Calculated properties

Lu-Ni-Cu-Zn compound LuNi2CuZn2 (Cmmm) / r²SCAN / heat of formation: -0.3 eV atom⁻¹
GaCrB2O6 (R-3) / r2SCAN+U / heat of formation: -2.5 eV atom⁻¹
hafnium tantalum arsenide HfTaAs2 (P-6m2) / r2SCAN+rVV10 / heat of formation: -0.8 eV atom⁻¹
Mn-Cu-Bi compound Mn2CuBi2 (P-6m2) / r²SCAN / heat of formation: 0.1 eV atom⁻¹